We ran WC on a neutral vacancy on the iron sublattice (V_Fe) in lanthanum iron aluminum oxide (La2FeAlO6) in I4/m (40-atom cell, from the pure elements) (remark: not the ground state; doubtful: it includes the strain energy of another functional's geometry) and found that its defect formation energy is 3.64 eV.
When a neutral Te vacancy (site 2 of 2) in La8SnBi3Te4 in R-3m (32-atom cell, from the pure elements) is calculated with r²SCAN, the defect formation energy is 4.66 eV.
When a neutral vacancy on the platinum sublattice (V_Pt) (site 1 of 7) in Pt-Al compound Pt11Al5 in P2/m (32-atom cell, Pt-rich) is calculated with HSE (remark: doubtful: it includes the strain energy of another functional's geometry), the defect formation energy is 2.04 eV.
We ran LAK on a neutral vacancy on the oxygen sublattice (V_O) (site 4 of 8) in Ag2Te3Mo3O16 in C2 (24-atom cell, from the pure elements) (remark: doubtful: it includes the strain energy of another functional's geometry) and found that its defect formation energy is 3.13 eV.
We ran r²SCAN on a neutral Se interstitial in LiH3Se2O6 in P1 (72-atom cell, from the pure elements) and found that its defect formation energy is 2.51 eV.
We ran LDA on a neutral vacancy on the phosphorus sublattice (V_P) (site 6 of 6) in InGa4BP6 in P1 (24-atom cell, from the pure elements) (remark: doubtful: it includes the strain energy of another functional's geometry) and found that its defect formation energy is 1.66 eV.
When a neutral Te vacancy (next to 3 Mg and 1 Zn) in MgZn4S3Te2 in Cm (30-atom cell, from the pure elements) is calculated with PET-OMat-S (machine-learned potential), the defect formation energy is 1.84 eV.
When a neutral copper interstitial (Cu_i) in MgZrSi2O7 in C2 (33-atom cell, from the pure elements) is calculated with r²SCAN, the defect formation energy is 4.39 eV.
We ran r2SCAN-L on a neutral phosphorus antisite on the arsenic site (P_As) (site 2 of 3) in In6N2PAs3 in P1 (24-atom cell, from the pure elements) (remark: doubtful: it includes the strain energy of another functional's geometry) and found that its defect formation energy is -0.04 eV.
We ran r²SCAN on a neutral titanium antisite on the platinum site (Ti_Pt) in titanium platinum silicide (Ti2PtSi2) in P4/mbm (30-atom cell, from the pure elements) and found that its defect formation energy is 1.40 eV.
When a neutral vacancy on the titanium sublattice (V_Ti) (site 2 of 2) in TiMoSiC3 in P3m1 (48-atom cell, from the pure elements) is calculated with PET-OMAD-S (machine-learned potential), the defect formation energy is 5.34 eV.
When a neutral vacancy on the arsenic sublattice (V_As) (site 1 of 3) in In4PAs3 in Pmn2_1 (32-atom cell, from the pure elements) is calculated with r²SCAN (remark: doubtful), the defect formation energy is 2.68 eV.
When a neutral nitrogen interstitial (N_i) in Ti5Si3O in P6_3/mcm (36-atom cell, from the pure elements) is calculated with r²SCAN, the defect formation energy is -0.14 eV.
We ran PET-OMat-S (machine-learned potential) on a neutral vacancy on the copper sublattice (V_Cu) (4-fold site) in strontium silver copper arsenide (Sr2AgCu3As4) in P-4m2 (30-atom cell, from the pure elements) and found that its defect formation energy is 0.33 eV.
When a neutral hydrogen interstitial (H_i) in strontium magnesium iridium germanide (Sr2MgIr4Ge3) in P-4m2 (30-atom cell, from the pure elements) is calculated with PET-OMAD-S (machine-learned potential), the defect formation energy is -0.25 eV.
We ran r2SCAN+SOC on a neutral vanadium antisite on the tantalum site (next to 1 Hf, 3 Ta and 12 V) in Hf-Ta-V compound HfTa3V8 in P3m1 (36-atom cell, from the pure elements) (remark: doubtful: it includes the strain energy of another functional's geometry) and found that its defect formation energy is 0.82 eV.
We ran r²SCAN on a neutral Al vacancy (4-fold site) in BaAgAl3 in I4mm (25-atom cell, from the pure elements) and found that its defect formation energy is 0.93 eV.
We ran r2SCAN+SOC on a neutral vacancy on the carbon sublattice (V_C) (site 2 of 3) in tantalum niobium carbide (Ta5NbC6) in P-3m1 (48-atom cell, from the pure elements) (remark: doubtful: it includes the strain energy of another functional's geometry) and found that its defect formation energy is 0.80 eV.
When a neutral vacancy on the indium sublattice (V_In) (site 6 of 6) in In6P3As2Sb in P1 (36-atom cell, from the pure elements) is calculated with SevenNet-0 (machine-learned potential), the defect formation energy is 1.61 eV.
We ran LDA on a neutral tin antisite on the cadmium site (Sn_Cd) (site 2 of 2) in cadmium tin sulfide (Cd3SnS4) in P4/mmm (32-atom cell, from the pure elements) (remark: doubtful: it includes the strain energy of another functional's geometry) and found that its defect formation energy is 0.18 eV.
When a neutral tantalum antisite on the niobium site (Ta_Nb) (site 3 of 4) in Ta4Nb4AsP7 in Cm (32-atom cell, from the pure elements) is calculated with HSE (remark: doubtful: it includes the strain energy of another functional's geometry), the defect formation energy is 0.15 eV.
We ran r²SCAN on a neutral indium antisite on the antimony site (In_Sb) in indium gold antimonide (InAu2Sb) in P-6m2 (32-atom cell, from the pure elements) (remark: doubtful) and found that its defect formation energy is -0.65 eV.
When a neutral gold antisite on the cesium site (Au_Cs) (site 1 of 3) in cesium rubidium gold phosphide (Cs3RbAu2P2) in Pm (32-atom cell, from the pure elements) is calculated with vdW-DF-cx (remark: doubtful: it includes the strain energy of another functional's geometry), the defect formation energy is 1.40 eV.
When a neutral vacancy on the magnesium sublattice (V_Mg) in Mg-Pt-Pd compound Mg2Pt3Pd8 in P-1 (26-atom cell, from the pure elements) is calculated with r2SCAN+SOC (remark: doubtful: it includes the strain energy of another functional's geometry), the defect formation energy is 3.29 eV.